{"formula": "arsenopyrite-type IrN2", "case": "(010) plane strained biaxially by +2.4%, remaining dimensions unchanged", "xc": "CHGNet 0.3.0 (machine-learned potential)", "remark": "doubtful", "lowest zone-center optical phonon frequency (negative if imaginary) [cm-1]": 67.95}
{"formula": "P", "sg": "R-3m", "case": "under 2 GPa", "xc": "PBEsol+D3(BJ)", "lowest zone-center optical phonon frequency (negative if imaginary) [cm-1]": 88.44}